Simulation summary

r2SCAN+D3(BJ) gives CO2-III (Cmce) (+2.4% strain along the [100] axis, no transverse cell relaxation) a m_e* of 0.71 mₑ. r2SCAN+rVV10 predicts that monoclinic C10H10Br2N2Pd (C2/m) (remark: doubtful) has a m_e* of 1.44 mₑ. rSCAN gives orthorhombic AlHg2RbTe4 (I222) a m_e* of 0.24 mₑ. HSE12s+SOC predicts that fergusonite NbLuO4 (+2% strain along the [010] axis, no transverse cell relaxation) (remark: doubtful) has a m_e* of 1.37 mₑ. HSE gives hexagonal FeScLa2O6 (P-6m2) a m_e* of 0.60 mₑ. GGA-PBEsol predicts that orthorhombic TaScN2O (Fmmm) has a m_e* of 0.88 mₑ. GGA-PBEsol gives ScPb2TaO6 (P21/c) a m_e* of 0.36 mₑ. rVV10 predicts that OsO2F4 (P61) (+1.5% biaxial strain in the (0001) plane, other dimensions held) has a m_e* of 3.70 mₑ. MGGAC predicts that PbTiAs2O8 (C2/m) (remark: doubtful) has a m_e* of 1.42 mₑ. vdW-DF3-opt2 predicts that tetragonal GaHg2LiSe4 (I-4) has a m_e* of 0.07 mₑ. LDA gives monoclinic ordered K0.5Na0.5NbO3 (Cm) (remark: doubtful) a m_e* of 0.38 mₑ. GGA-PBEsol predicts that orthorhombic TiBaO3 (Amm2) (+3.6% [001]/[010] shear strain) has a m_e* of 0.60 mₑ. When TiBaO3 (P4mm) is measured, the electron mass is 6.5 m_e (n-type). GGA-PBEsol gives tetragonal HgZnCuBSe4 (I-4) (+1% strain along the [100] axis, no transverse cell relaxation) (remark: doubtful: the gap is so narrow that the bands may be inverted) a m_e* of 0.05 mₑ. BEEF-vdW predicts that triclinic C8H6N2O2Se4 (P-1) (remark: doubtful) has a m_e* of 1.01 mₑ. HLE17 gives tetragonal AuNa2K3O2Te (P-4m2) (biaxially strained by +1% in the (001) plane) a m_e* of 0.66 mₑ. optB88-vdW gives orthorhombic TiCdO3 (Pnma) (uniaxial strain ∥ [001]: +1.6%) (remark: doubtful: the result may have an error that comes from the set-up or the analysis) a m_e* of 0.76 mₑ.